HSE predicts that substrate-free 1L 2H-MoTe2 with one H adatom (remark: the same atoms are lower as another defect; not checked against measurements) has a binding energy of the free neutral atom to the sheet (positive if bound) of 0.64 eV.

ωB97M-V//ωB97X-D3(BJ) predicts that the bimolecular gas-phase abstraction step SiCl3 + SiHCl3 → SiCl4 + SiHCl2 has an Eckart κ(T) for the highest transition state at T = 100 °C of 1.1, an Eckart κ(T) for the highest transition state at T = 200 °C of 1.1, an Eckart κ(T) for the highest transition state at T = 300 °C of 1.1 and an Eckart κ(T) for the highest transition state at T = 400 °C of 1.